crystal & system & theory & remark & highest filled level relative to the polar Pca21 phase's (aligned at the anions) [eV] & lowest empty level relative to the polar Pca21 phase's (aligned at the anions) [eV] \\
\hline
monoclinic (P21/c) ZrO2 with Al on 3.12% and Y on 3.12% of cation sites and compensating vacancies on 1.56% of O sites & stress-free, Zr30AlYO63 SQS supercell, one configuration & HSE06 on r²SCAN+rVV10 geometries & not checked against measurements & -0.04 & 0.02 \\
tetragonal (P42/nmc) HfO2 with Zr on 50% of the cation sites, with the dopants filling adjacent cation planes in turn, normal to the polar phase's b axis & stress-free, Hf16Zr16O64 cell & HSE06 on r²SCAN+rVV10 geometries & not checked against measurements & -0.20 & -0.05 \\
antipolar HfO2 (orthorhombic, Pbca, No. 61) with cation-site occupancies of 12.5% La and 6.25% Ce and a compensating O-site vacancy fraction of 3.12% & stress-free, Hf26La4Ce2O62 SQS supercell, one configuration & HSE06 on r²SCAN+rVV10 geometries & not checked against measurements; the polar phase is strongly distorted & -0.13 & 0.33 \\
monoclinic HfO2, space group P21/c, with Sn substituted on 3.12% of the cation sublattice & stress-free, Hf31SnO64 SQS supercell, one configuration & HSE06 on r²SCAN+rVV10 geometries & not checked against measurements & 0.05 & -0.11 \\
vacancy-compensated monoclinic P21/c ZrO2 (6.25 cation% Sr, 3.12% of O sites vacant) with the dopants in successively filled adjacent cation layers perpendicular to [010] of the polar phase & supercell of Zr30Sr2O62, σij = 0 for all components & HSE06 on r²SCAN+rVV10 geometries & not checked against measurements & -0.18 & -0.07 \\
t-phase Hf0.5Zr0.5O2 (P42/nmc) with 9.38% Be (cation-site basis) and 4.69% compensating O vacancies (O-site basis) & stress-free, Zr15Hf14Be3O61 SQS supercell, one configuration & HSE06 on r²SCAN+rVV10 geometries & not checked against measurements & 0.08 & 0.03 \\
antipolar HfO2 (orthorhombic, Pbca, No. 61) with cation-site occupancies of 3.12% La and 3.12% Al and a compensating O-site vacancy fraction of 1.56% & stress-free, Hf30LaAlO63 SQS supercell, one configuration & HSE06 on r²SCAN+rVV10 geometries & not checked against measurements & -0.05 & 0.16 \\
antipolar orthorhombic (Pbca) HfO2 with Si on 3.12% of the cation sites & stress-free, one quasi-random Hf31SiO64 cell & HSE06 on r²SCAN+rVV10 geometries & not checked against measurements & 0.09 & -0.33 \\
La-Ta co-doped Pbcn HfO2 (12.5 cat.% La, 12.5 cat.% Ta) & stress-free, Hf24La4Ta4O64 SQS supercell, one configuration & HSE06 on r²SCAN+rVV10 geometries & not checked against measurements; the polar phase is strongly distorted & -0.17 & 0.01 \\
Hf0.25Zr0.75O2 + 6.25 at.% Ge (cation basis), orthorhombic Pbca, antipolar & stress-free, Zr23Hf7Ge2O64 SQS supercell, one configuration & HSE06 on r²SCAN+rVV10 geometries & not checked against measurements & 0.11 & -0.33 \\
antipolar orthorhombic (Pbca) ZrO2 with Ge on 12.5% of the cation sites, with the dopants clustered on neighbouring sites & supercell of Zr28Ge4O64, σij = 0 for all components & HSE06 on r²SCAN+rVV10 geometries & not checked against measurements & 0.17 & -0.12 \\
Pbcn-Hf0.5Zr0.5O2 containing 6.25 at.% Y (cation basis) and 3.12 at.% F (anion basis) & stress-free, Hf15Zr15Y2O62F2 SQS supercell, one configuration & HSE06 on r²SCAN+rVV10 geometries & not checked against measurements & -0.33 & 0.21 \\
P42/nmc-phase ZrO2 with 3.12% Sn cation substitution and uncompensated vacancies on 1.56% of the O sites & stress-free, Zr31SnO63 SQS supercell, one configuration & HSE06 on r²SCAN+rVV10 geometries & not checked against measurements & 0.01 & 0.37 \\
vacancy-compensated Mn-doped HfO2 (monoclinic, P21/c) with 9.38% Mn on cation sites and 4.69% vacancies on O sites & stress-free, Hf29Mn3O61 SQS supercell, one configuration & HSE06 on r²SCAN+rVV10 geometries & not checked against measurements; the polar phase is strongly distorted & 0.00 & -0.52 \\
antipolar orthorhombic (Pbca) HfO2 with Lu on 3.12% of the cation sites and Nb on 3.12% of the cation sites & stress-free, one quasi-random Hf30LuNbO64 cell & HSE06 on r²SCAN+rVV10 geometries & not checked against measurements & -0.13 & -0.03 \\
non-polar orthorhombic (Pbcn) HfO2 with Zr on 75% of the cation sites, with the dopants filling adjacent cation planes in turn, normal to the polar phase's c axis & supercell of Zr24Hf8O64, σij = 0 for all components & HSE06 on r²SCAN+rVV10 geometries & not checked against measurements & -0.40 & 0.27 \\
antipolar orthorhombic (Pbca) HfO2 with C on 3.12% of the cation sites & stress-free, one quasi-random Hf31CO64 cell & HSE06 on r²SCAN+rVV10 geometries & not checked against measurements & 0.02 & -0.07 \\
P42/nmc-phase Hf0.5Zr0.5O2 with 3.12% Ge cation substitution and uncompensated vacancies on 3.12% of the O sites & stress-free, Zr16Hf15GeO62 SQS supercell, one configuration & HSE06 on r²SCAN+rVV10 geometries & not checked against measurements & 0.83 & 0.36 \\
vacancy-compensated Gd-doped Hf0.5Zr0.5O2 (monoclinic, P21/c) with 6.25% Gd on cation sites and 1.56% vacancies on O sites & stress-free, Hf15Zr15Gd2O63 SQS supercell, one configuration & HSE06 on r²SCAN+rVV10 geometries & not checked against measurements; 4f levels left out & 0.05 & 0.49 \\
antipolar Hf0.5Zr0.5O2 (orthorhombic, Pbca, No. 61) with cation-site occupancies of 12.5% Gd and 6.25% Si and a compensating O-site vacancy fraction of 3.12% & stress-free, Hf13Zr13Gd4Si2O62 SQS supercell, one configuration & HSE06 on r²SCAN+rVV10 geometries & not checked against measurements; a more distorted form of the stress-free polar phase is lower; 4f levels left out & -0.01 & -0.15 \\
non-polar orthorhombic (Pbcn) Hf0.5Zr0.5O2 with Al on 12.5% of the cation sites and Ta on 12.5% of the cation sites & stress-free, one quasi-random Hf12Zr12Al4Ta4O64 cell & HSE06 on r²SCAN+rVV10 geometries & not checked against measurements & -0.20 & -0.07 \\
Y,Gd-codoped t-Hf0.5Zr0.5O2 (P42/nmc) with 3.12% Y and 3.12% Gd on the cation sublattice and 1.56% of O sites vacant for charge compensation & stress-free, Hf15Zr15YGdO63 SQS supercell, one configuration & HSE06 on r²SCAN+rVV10 geometries & not checked against measurements; 4f levels left out & -0.11 & 0.83 \\
tetragonal (P42/nmc) HfO2 with Al on 6.25% of the cation sites and Nb on 6.25% of the cation sites & stress-free, one quasi-random Hf28Al2Nb2O64 cell & HSE06 on r²SCAN+rVV10 geometries & not checked against measurements; the tetragonal cell is distorted, and is tetragonal only on average & -0.17 & -0.14 \\
non-polar orthorhombic (Pbcn) Hf0.5Zr0.5O2 with Sn on 6.25% of the cation sites and uncompensated vacancies on 1.56% of the O sites & stress-free, one quasi-random Hf15Zr15Sn2O63 cell & HSE06 on r²SCAN+rVV10 geometries & not checked against measurements & -0.35 & 0.18 \\